DFT results

formula; space group; case; theory; remark; isotropic ²³Na hyperfine coupling a [MHz]; axial ²³Na hyperfine coupling b (A∥ = a + 2b) [MHz]
alpha-quartz SiO2; P3221; S on O's site next to interstitial Na, charge 0, spin 1/2, about C1 symmetry, nucleus: Na with 5 O at 2.17 to 2.59 Å and 1 S at 2.69 Å, part of the defect, 2.85 Å from the atom with the most spin; r2SCAN on HSE06 geometries; the isotropic part lacks core polarization; 5.05; 0.37
wurtzite ZnO; P63mc; Na on Zn's site next to S on O's site, charge 0, spin 1/2, about C3v symmetry, nucleus: Na with 4 O at 2.13 to 2.54 Å and 1 S at 2.60 Å, part of the defect, 2.6 Å from the atom with the most spin; PBEsol on HSE06 geometries; "this charge is never the stable one; not a gapped ground state in this method; the isotropic part lacks core polarization"; -4.64; 1.91
diamond cubic Si; Fd-3m; Pt on Si's site next to interstitial Na, charge 0, spin 1/2, about C1 symmetry, nucleus: Na with 9 Si at 2.51 to 2.83 Å and 1 Pt at 2.67 Å, part of the defect, 2.67 Å from the atom with the most spin; HSE06; "the ground state is unsure; the isotropic part lacks core polarization"; -0.38; 0.52